{"formula": "gaseous ReO(NH2)", "case": "name: amidooxorhenium", "xc": "ωB97X-D3(BJ)", "Re–O separation [Å]": 1.670, "Re–N separation [Å]": 1.899, "∠N–Re–O [°]": 132}